First-principles data

Ga2TeSe4 [I4/m]
functional: PBEsol
θ_D from elastic constants: 219.0 K

SnGe3STe2Se [P1]
functional: PBEsol
θ_D from elastic constants: 244.7 K

CsNa2TaSe4 [I-42m]
functional: PBEsol
θ_D from elastic constants: 128.8 K

Pd3AuIn [Cmcm]
functional: PBEsol
θ_D from elastic constants: 237.1 K